Calculated properties

Task: estimate the r²SCAN result for hexagonal Ti₄AlC₂Bi in P6̄m2.
Answer: Ti 3d PDOS per atom integrated over occupied states 2.8, DOS-weighted average of E − EF over occupied Ti 3d states -2.49 eV, Al 3p PDOS per atom integrated over occupied states 2.3, DOS-weighted average of E − EF over occupied Al 3p states -2.43 eV, C 2p PDOS per atom integrated over occupied states 3.4 and DOS-weighted average of E − EF over occupied C 2p states -3.68 eV

Q: What does HSE06 give for monoclinic calcium yttrium uranium arsenide (Ca₃Y₂UAs₆) in C2/m?
A: The theoretical bandgap is 1.33 eV.

Task: estimate the r²SCAN result for hexagonal hafnium aluminum tin nitride (Hf₄AlSnN₂) in P6̄m2.
Answer: Hf–N nearest-neighbor distance 2.24 angstrom, Hf–Al nearest-neighbor distance 2.93 angstrom and Hf–Sn nearest-neighbor distance 3.02 angstrom

Q: What does r2SCAN+rVV10 give for monoclinic calcium lanthanum yttrium antimonide (CaLa₂YSb₄) in P2/m?
A: The Im ε_inter at ħω = 0.5 eV is 22, the Im ε_inter at ħω = 0.75 eV is 16, the Im ε_inter at ħω = 1 eV is 14, the Im ε_inter at ħω = 1.25 eV is 12, the Im ε_inter at ħω = 1.5 eV is 9.0 and the Im ε_inter at ħω = 2 eV is 7.1.

Task: estimate the r2SCAN+rVV10 result for monoclinic C₄H₁₀CaN₂O₁₀ in C2/c.
Answer: energy above the ground-state hull 467 meV/atom, cohesion energy 4.28 eV atom⁻¹ and theoretical density 1.95 g/cc

Task: estimate the r2SCAN+rVV10 result for orthorhombic InAsSe in Pnma.
Answer: mh* along c 0.35 mₑ, m*h,b 0.69 mₑ and a-axis hole effective mass 1.5 mₑ

Q: What does r²SCAN give for CaScCu2Ga2 in P-3m1?
A: The PDOS(EF) of calcium 3d orbitals per eV per atom of Ca is 0.30, the PDOS(EF) of scandium 3d orbitals per eV per atom of Sc is 0.58, the PDOS(EF) of copper 3d orbitals per eV per atom of Cu is 0.098, the PDOS(EF) of gallium 4s orbitals per eV per atom of Ga is 0.012 and the PDOS(EF) of gallium 4p orbitals per eV per atom of Ga is 0.50.

Task: estimate the r²SCAN result for monoclinic Mg₄Ag₂Au₃ intermetallic in C2/m.
Answer: Im ε_inter at ħω = 3 eV 5.1 and Im ε_inter at ħω = 5 eV 3.5